Computed values

With r2SCAN on HSE06 geometries, we obtain for a Si-site vacancy neighboring a vanadium-for-Si substitution in 4H-SiC (4H polytype, charge -2, spin 1/2, on the hexagonal site of Si and the quasi-cubic site of Si, about C1 symmetry, nucleus: C with 3 Si at 1.79 to 1.81 Å, 3.31 Å from the atom with the most spin) (remark: the ground state is unsure) a net spin within the atom's Voronoi cell of 0.198 electrons.
With DD-PBE0 on HSE06 geometries, we obtain for a Mg interstitial defect in diamond cubic Si (space group Fd-3m) (charge +1, spin 1/2, about Td symmetry, nucleus: Si with 4 Si at 2.35 to 2.36 Å, 9.74 Å from the atom with the most spin, mean of 12 alike) (remark: probably depends on the cell's size; sensitive to the k-mesh) a net spin within the atom's Voronoi cell of 0.005 electrons.
With HSE06 hybrid DFT, we obtain for a Zr-for-Hf substitution neighboring a F-for-O substitution in polar orthorhombic HfO2 (space group Pca2_1) (charge 0, spin 1/2, on the O site with 3 Hf at a mean 2.10 Å, about C1 symmetry, nucleus: F with 1 Zr at 2.21 Å, 2 Hf at 2.24 to 2.26 Å and 1 O at 2.45 Å, part of the defect, 2.21 Å from the atom with the most spin) (remark: the electron may be partly the host's own) a net spin within the atom's Voronoi cell of 0.020 electrons and a site-projected net spin of p character (PAW sphere) of 0.001 electrons.
Calculations on an Ag-for-Ti substitution in tetragonal TiSrO3 (charge 0, spin 1/2, about C1 symmetry, nucleus: Ag with 6 O at 1.97 to 2.11 Å, part of the defect and with the most spin) with PBEsol on HSE06 geometries (remark: this charge is never the stable one; some of the distortion may be the host's own) yield a net spin within the atom's Voronoi cell of 0.336 electrons.
Calculations on a Ga-site vacancy neighboring a Si-for-Ga substitution in zinc-blende GaP (charge -1, spin 1/2, about C1 symmetry, nucleus: Si with 4 P at 2.22 to 2.30 Å, part of the defect, 4.54 Å from the atom with the most spin) with r2SCAN on HSE06 geometries yield a net spin within the atom's Voronoi cell of 0.000 electrons.
With r2SCAN on HSE06 geometries, we obtain for a C self-interstitial neighboring a substitutional Be dopant in cubic diamond (C) (charge -1, spin 1/2, about C1 symmetry, nucleus: C with 4 C at 1.48 to 1.56 Å, 2.05 Å from the atom with the most spin) (remark: this charge is never the stable one) a net spin within the atom's Voronoi cell of 0.034 electrons.
Calculations on a N-for-O substitution neighboring a B-for-Si substitution in hafnon (HfSiO4) (charge -1, spin 1/2, about Cs symmetry, nucleus: Si with 4 O at 1.62 to 1.63 Å, 4.12 Å from the atom with the most spin) with PBEsol on HSE06 geometries yield a net spin within the atom's Voronoi cell of 0.000 electrons.
With r2SCAN on HSE06 geometries, we obtain for a H interstitial defect neighboring a substitutional C dopant in diamond-cubic Ge (space group Fd-3m) (at the measured lattice, charge 0, spin 1/2, about C3v symmetry, nucleus: Ge with 4 Ge at 2.44 to 2.45 Å, 5.98 Å from the atom with the most spin, mean of 3 alike) a net spin within the atom's Voronoi cell of 0.023 electrons.
With HSE06 hybrid DFT, we obtain for an Au-for-Al substitution in wurtzite AlN (charge +1, spin 3/2, about C3v symmetry, nucleus: Al with 4 N at 1.87 to 1.89 Å, 3.17 Å from the atom with the most spin, mean of 6 alike) a net spin within the atom's Voronoi cell of 0.006 electrons, a PAW-sphere s spin population of the atom of -0.001 electrons, a site-projected net spin of p character (PAW sphere) of -0.002 electrons and a Nd↑ − Nd↓ in the atom's PAW sphere of 0.004 electrons.
Calculations on Pd on Si's site in beta-Si3N4 (space group P63/m) (charge -1, spin 3/2, about Cs symmetry, nucleus: Pd with 4 N at 1.95 to 2.03 Å, part of the defect and with the most spin) with r2SCAN on HSE06 geometries (remark: the ground state is unsure) yield a net spin within the atom's Voronoi cell of 1.478 electrons.
With PBEsol on HSE06 geometries, we obtain for a Si-for-Zr substitution neighboring a F-for-O substitution in monoclinic ZrO2 (space group P2_1/c) (charge 0, spin 1/2, on the O site with 4 Zr at a mean 2.21 Å, about C1 symmetry, nucleus: F with 3 Zr at 2.21 to 2.33 Å and 1 O at 2.48 Å, part of the defect, 2.76 Å from the atom with the most spin) (remark: this charge is never the stable one) a net spin within the atom's Voronoi cell of 0.049 electrons.
Calculations on a Zr-for-Si substitution neighboring a F-for-O substitution in α-quartz SiO2 (charge 0, spin 1/2, about C1 symmetry, nucleus: Zr with 3 O at 1.92 to 1.95 Å and 1 F at 2.24 Å, part of the defect and with the most spin) with PBEsol on HSE06 geometries (remark: this charge is never the stable one) yield a net spin within the atom's Voronoi cell of 0.452 electrons.
With PBEsol on HSE06 geometries, we obtain for an O self-interstitial neighboring a Hf-for-La substitution in A-type La2O3 (charge 0, spin 1/2, about Cs symmetry, nucleus: La with 7 O at 2.28 to 2.78 Å, 5.49 Å from the atom with the most spin) (remark: this charge is never the stable one) a net spin within the atom's Voronoi cell of 0.002 electrons.
With PBEsol on HSE06 geometries, we obtain for a Pd-for-Ga substitution in β-Ga2O3 (charge -1, spin 1, on the Ga site with 6 O at a mean 2.00 Å, about Cs symmetry, nucleus: Pd with 6 O at 2.12 to 2.24 Å, part of the defect and with the most spin) a net spin within the atom's Voronoi cell of 1.260 electrons.
Calculations on a Zn-for-Si substitution in zinc-blende Si0.5Ge0.5 (space group F-43m) (an ordered alloy, charge -1, spin 1/2, about Cs symmetry, nucleus: Si with 4 Ge at 2.40 Å, 6.02 Å from the atom with the most spin, mean of 2 alike) with HSE06 hybrid DFT (remark: probably depends on the cell's size) yield a net spin within the atom's Voronoi cell of 0.013 electrons, a PAW-sphere s spin population of the atom of 0.001 electrons, a site-projected net spin of p character (PAW sphere) of 0.005 electrons and a Nd↑ − Nd↓ in the atom's PAW sphere of 0.001 electrons.
With DD-PBE0 on HSE06 geometries, we obtain for a W-for-Hf substitution neighboring a N-for-O substitution in ordered Hf0.5Zr0.5O2 (space group Pc) (polar orthorhombic phase, Hf and Zr in alternate (001) planes, charge 0, spin 1/2, on the O site with 2 Hf and 1 Zr at a mean 2.11 Å, about C1 symmetry, nucleus: W with 1 N at 1.77 Å and 5 O at 1.99 to 2.30 Å, part of the defect and with the most spin) a net spin within the atom's Voronoi cell of 0.790 electrons.
With r2SCAN on HSE06 geometries, we obtain for a Mg-for-Ga substitution neighboring a Fe-for-Ga substitution in α-GaN (charge 0, spin 2, about Cs symmetry, nucleus: Ga with 4 N at 1.91 to 1.98 Å, 3.21 Å from the atom with the most spin, mean of 2 alike) a net spin within the atom's Voronoi cell of 0.009 electrons.
With DD-PBE0 on HSE06 geometries, we obtain for an Ir-for-Ge substitution in rutile GeO2 (space group P4_2/mnm) (charge +1, spin 1, about D2h symmetry, nucleus: Ir with 6 O at 1.92 to 1.93 Å, part of the defect and with the most spin) a net spin within the atom's Voronoi cell of 1.166 electrons.
With HSE06 hybrid DFT, we obtain for a F-for-O substitution neighboring a F-for-O substitution in rutile TiO2 (space group P4_2/mnm) (charge +1, spin 1/2, about C1 symmetry, nucleus: Ti with 6 O at 1.86 to 2.03 Å, 2.87 Å from the atom with the most spin) (remark: this charge is never the stable one) a net spin within the atom's Voronoi cell of 0.072 electrons, a PAW-sphere s spin population of the atom of 0.001 electrons and a Nd↑ − Nd↓ in the atom's PAW sphere of 0.072 electrons.
With DD-PBE0 on HSE06 geometries, we obtain for a Si-for-In substitution neighboring a P-on-In antisite in zinc-blende InP (charge +2, spin 1/2, about Cs symmetry, nucleus: Si with 4 P at 2.28 to 2.30 Å, part of the defect, 2.28 Å from the atom with the most spin) a net spin within the atom's Voronoi cell of 0.046 electrons.
With r2SCAN on HSE06 geometries, we obtain for a Si-for-Al substitution neighboring a Hf-for-Al substitution in θ-Al2O3 (space group C2/m) (charge +1, spin 1/2, on the Al site with 4 O at a mean 1.77 Å and the Al site with 6 O at a mean 1.93 Å, about Cs symmetry, nucleus: Hf with 6 O at 2.03 to 2.25 Å, part of the defect and with the most spin) (remark: this charge is never the stable one) a net spin within the atom's Voronoi cell of 0.418 electrons.
With r2SCAN on HSE06 geometries, we obtain for a H interstitial defect neighboring an Al-for-Y substitution in cubic Y2O3 (space group Ia-3) (charge +2, spin 1/2, on the Y site with 6 O at a mean 2.28 Å, about C1 symmetry, nucleus: Y with 6 O at 2.19 to 2.41 Å, 2.32 Å from the atom with the most spin) a net spin within the atom's Voronoi cell of -0.006 electrons.
Calculations on a Ga-site vacancy neighboring a Si-for-As substitution in zinc-blende GaAs (charge -1, spin 1/2, about Cs symmetry, nucleus: Si with 3 Ga at 2.40 Å, part of the defect, 4.15 Å from the atom with the most spin) with DD-PBE0 on HSE06 geometries (remark: this charge is never the stable one) yield a net spin within the atom's Voronoi cell of 0.002 electrons.